First-principles data

At the rSCAN level, hexagonal-diamond germanium (+1.5% biaxial strain in the (11-20) plane) shows a strain-induced change in total energy of 5.692 meV atom⁻¹ and an average in-plane stress (tensile positive) of 2.385 GPa. At the r2SCAN level, Mg2ZnAs2 (No. 72) (+1.5% uniaxial strain along [001]) shows a strain-induced change in total energy of 0.560 meV atom⁻¹ and a tension-positive uniaxial stress of 0.603 GPa.